Computed values

V3Al (Pm-3n) by PET-OMat-S (machine-learned potential) (remark: without LO-TO splitting) => top zone-centre optical mode 343 cm⁻¹
Rb2TlI3 (Immm) by PET-OMat-S (machine-learned potential) => E_form -1.34 eV/atom